First-principles data

We ran r2SCAN on HSE06 geometries on the Y_{Zr}–Vac_{O} pair in baddeleyite (ZrO2) (charge 0, spin 1/2, on the O site with 3 Zr at a mean 2.09 Å, about C1 symmetry, nucleus: Zr with 6 O at 2.04 to 2.26 Å, with the most spin) (remark: hardly checked against measurements for such a metal; the orbital term is left out, and may be large; the isotropic part lacks core polarization; in a test radical the isotropic part was over 25% off the all-electron value) and found that its anisotropic component (A∥ − A_iso)/2 of the ⁹¹Zr hyperfine tensor is -14.7 MHz. When SiF4/Mo5Si3(110) (Si-terminated) is calculated with RPBE//rev-vdW-DF2 (remark: the same calculation in rev-vdW-DF2 missed its lab check), the binding energy to the surface (negative if bound) is 0.09 eV and the formation energy taking HF(g), SiH4(g) and H2(g) as reference states is -4.54 eV. We ran rev-vdW-DF2 on the reaction Mo(CH2CHCH2)Cp(CO)2* → Mo(CH2CCH2)Cp(CO)2* + H* on Mo(111) (remark: the barrier may be far too high, as the path may not begin at the reactant's lowest pose) and found that its length of the breaking C-H bond in the transition state is 1.63 Å, its transition-state imaginary-mode wavenumber with immobile slab atoms, sign dropped is 553 1/cm, its net Bader charge on the adsorbate in the activated complex is -2.85 e and its ZPE(TS) − ZPE(reactant state) is -0.13 eV. When a T-phase (P4mm) BaTiO3 (001) layer between two grounded Pt (001) contacts (17 cation monolayers, BaO terminal planes, fcc Pt electrodes at the film's in-plane lattice, atomically sharp monodomain model, top-interface terminating cations all swapped for Ca, P↓ (away from the top interface)) is calculated with TASK on r2SCAN+rVV10 geometries (remark: not checked against measurements), the top-contact Schottky barrier for electrons minus that of the stoichiometric contact is 0.36 eV.